Calculations on TiPtSi in F$\bar{4}$3m (on the lattice of TiNiSi) with DFT (PBE) yield a Voigt-Reuss-Hill Poisson ratio ν$_{VRH}$ of 0.387, a speed of sound (longitudinal, polycrystalline) of 6.518 km/s, a transverse sound velocity v$_{t}$ of the polycrystalline aggregate of 2.797 km/s and a Debye temperature from elastic constants of 386.7 K.